r2SCAN run on Hg3S2Te (No. 9), ordered, space group P1 finished: energy relative to the ordered Imm2 structure = -2.156 meV/atom
WC run on Ag2GeS3 (No. 8) (remark: doubtful: it includes the strain energy of another functional's geometry) finished: energy relative to the ordered Imm2 structure = 99.08 meV/atom
LDA run on CaMg5ZnCu (C2/m) (remark: doubtful: it includes the strain energy of another functional's geometry) finished: energy relative to the ordered Imm2 structure = 1.327 meV/atom
r2SCAN run on SnPb2STe2 (C2/m), Immm order finished: energy relative to the ordered Imm2 structure = 9.851 meV/atom
WC run on GeLi2Te3 (No. 8), ordered, space group Cm (remark: doubtful: it includes the strain energy of another functional's geometry) finished: energy relative to the ordered Imm2 structure = 5.032 meV/atom
LDA run on BrI2Na3 (No. 8), ordered, space group P1 (remark: doubtful: it includes the strain energy of another functional's geometry) finished: energy relative to the ordered Imm2 structure = 1.748 meV/atom
HSE06 run on CN2Nb2W2 (No. 5), ordered, space group C2 (remark: doubtful: it includes the strain energy of another functional's geometry) finished: energy relative to the ordered Imm2 structure = -13.03 meV/atom
SevenNet-l3i5+D3(BJ) (machine-learned potential) run on MgCd2Zn2O5 (P1), P1 order finished: energy relative to the ordered Imm2 structure = 4.306 meV/atom
PET-OMAD-S (machine-learned potential) run on AsCd2CsRbSb (No. 99) finished: energy relative to the ordered Imm2 structure = 4.805 meV/atom
RPA@r2SCAN run on TiMoTaC3 (C2/m) finished: energy relative to the ordered Imm2 structure = 3.300 meV/atom
PBEsol run on KNaCu2S2 (Pmma), Cm order with 57% unlike pairs (remark: doubtful: it relaxed to a cell whose proportions differ from the given one's by over 8%) finished: energy relative to the ordered Imm2 structure = 0.082 meV/atom
r2SCAN+SOC run on Ba5Ca2Sr3Zn2 (No. 107), I4mm site ordering, fraction of unlike pairs = 53% (remark: doubtful: it includes the strain energy of another functional's geometry) finished: energy relative to the ordered Imm2 structure = 8.827 meV/atom
HSE06 run on CdHg3MgSe5 (No. 20) finished: energy relative to the ordered Imm2 structure = 0.597 meV/atom
HSE06 run on Ge4MgSr4Zn3 (No. 15) (remark: doubtful: it includes the strain energy of another functional's geometry) finished: energy relative to the ordered Imm2 structure = -1.168 meV/atom
r2SCAN run on Ge2SnSSe2 (C2), C2 order with 50% unlike pairs finished: energy relative to the ordered Imm2 structure = -1.660 meV/atom
r2SCAN run on Al5AsN3P (No. 20) finished: energy relative to the ordered Imm2 structure = -0.587 meV/atom
TM run on antimony arsenide (No. 51), Pmma site ordering, fraction of unlike pairs = 67% (remark: doubtful: it includes the strain energy of another functional's geometry) finished: energy relative to the ordered Imm2 structure = 52.12 meV/atom
HISS run on Cl5CsFTcTl (No. 99) (remark: doubtful: it includes the strain energy of another functional's geometry) finished: energy relative to the ordered Imm2 structure = -7.192 meV/atom
HSE06 run on CsNa2RbSSe (No. 38) finished: energy relative to the ordered Imm2 structure = -0.912 meV/atom
MS1 run on copper germanium telluride (No. 9) (remark: doubtful: it includes the strain energy of another functional's geometry) finished: energy relative to the ordered Imm2 structure = 3.026 meV/atom
r2SCAN run on Cd2HgMg2S4Se (No. 5), C2 site ordering, fraction of unlike pairs = 50% finished: energy relative to the ordered Imm2 structure = 6.943 meV/atom
rev-vdW-DF2 run on Cd2SnTe5Zn2 (No. 8), Cm site ordering, fraction of unlike pairs = 53% (remark: doubtful: it includes the strain energy of another functional's geometry) finished: energy relative to the ordered Imm2 structure = -4.022 meV/atom
r2SCAN run on BiSb3Te6 (No. 12), C2/m site ordering, fraction of unlike pairs = 47% (remark: doubtful: it includes the strain energy of another functional's geometry) finished: energy relative to the ordered Imm2 structure = 5.282 meV/atom
HSE06 run on InN5Sc2Y2 (No. 5) (remark: doubtful: it includes the strain energy of another functional's geometry) finished: energy relative to the ordered Imm2 structure = -4.772 meV/atom